Calculated properties

Formula, System, Functional, Remark, Lower principal strain of the bottom electrode to fit the film (positive if tensile) [%], Higher principal strain of the bottom electrode to fit the film (positive if tensile) [%], Lower principal strain of the top electrode to fit the film (positive if tensile) [%], Higher principal strain of the top electrode to fit the film (positive if tensile) [%]
shorted capacitor of polar (Pca21) Hf0.5Zr0.5O2 (001) on Ti-ended TiN(111) and under Ir(111), "8 cation planes thick, ordered alloy, rock-salt TiN and fcc Ir strained to fit the film, abrupt single-domain model, polarization counted from cubic fluorite", r2SCAN+rVV10, not checked against measurements, 1.2, 1.4, -3.6, 6.9